Calculated properties

hybrid DFT (HSE06) gives near-interface O vacancy in GeO₂/Ge(111) (layer: amorphous GeO₂, distance from interface 1: 4.7 Å, bonded atoms: 2 Ge) (remark: one site in one model; one charge is only metastable; this method missed its lab check) a (+2/0) charge transition level above the a-GeO₂ VBM of 2.52 eV, a trap level (+2/0) below EC of a-GeO₂ of 2.67 eV, a thermodynamic transition level ε(+1/0) relative to the Ge valence band maximum of -1.65 eV, a (+1/0) charge transition level below the CBM of Ge of 2.32 eV, a (+1/0) charge transition level above the a-GeO₂ VBM of 1.78 eV and a trap level (+1/0) below EC of a-GeO₂ of 3.40 eV.